Calculated properties

Crystal & Case & Theory & Remark & Result \\
\hline
reaction Ir(Me-amd)(CO)* → Ir(Me-amd)* + CO* on Si-terminated IrSi(011) (axes b < a < c) precovered with 15.3 Si per nm² & 1.57 nm² cell, Me-amd: N,N'-dimethylacetamidinate & harmonic transition-state theory on r2SCAN+rVV10//rev-vdW-DF2 & the same calculation in rev-vdW-DF2 missed its lab check on clean surfaces' barriers; the surface itself rearranges; the layer rearranges into a higher form than its reference, and a lower one may exist; the layer is metastable & log10 of the backward rate constant in s⁻¹ (300 °C, per site at unit coverages) 3.5 \\
non-crystalline In–Ga–Zn oxide with [In]:[Ga]:[Zn] = 5:1:6 & O atom (bonded to 3 In; 3.11 Å from the defect) at an O vacancy holding two H (charge +2; as one H on metal and a hydroxyl; the missing O was bonded to 2 In and 1 Ga; nearest metals Ga at 1.8 Å, In at 2.3 Å, In at 2.4 Å, Zn at 3.4 Å and Zn at 3.7 Å) & HSE06 on r2SCAN geometries & such values missed their lab check; a learned potential made the glass & quadrupole coupling C_Q of ¹⁷O 5.75 MHz \\